Simulation summary

We ran DFT-PBEsol on BaAg2SnS3Se (space group P1) and found that its E_form is -0.77 eV atom⁻¹.

We ran hybrid DFT (HSE06) on rhombohedral Zr3N4 (space group R-3m, no. 166) (+1.6% biaxial strain in the (0001) plane, other dimensions held) and found that its calculated minimum direct band gap is 2.046 eV. In the lab, unstrained Zr3N4 (cubic Th3P4 type, I-43d) shows a band gap of 1.6 eV (direct; spectroscopy combined with theory, soft X-ray spectroscopy).

When cubic Ba2TiPdO6 (space group Fm-3m, no. 225) is calculated with DFT (LDA) (remark: doubtful: it includes the strain energy of another functional's geometry), the E_form is -2.63 eV atom⁻¹.

We ran PET-OMat-S (machine-learned potential) on tetragonal Tl3BiTe4 (space group I4/mmm, no. 139) and found that its E_form is -0.21 eV atom⁻¹.

We ran r2SCAN+SOC on GeSiC (space group P3m1) (-3% uniaxial strain along [0001]) and found that its calculated bandgap is 0.00 eV.

We ran optB86b-vdW on trigonal GaAl5PAs5 (space group P3m1, no. 156) and found that its electron band mass is 0.12 m_0.

We ran MS-B86bl on tetragonal SrCa2Au3 (space group P4/mmm, no. 123) (on the lattice of SrCa2Zn3) and found that its N(E) within ~0.2 eV of EF is 0.745 states/eV per atom.

When trigonal Ba3Ga2WO9 (space group P-3m1, no. 164) is calculated with DFT-PBEsol, the atomic volume is 12.7 Å^3/atom.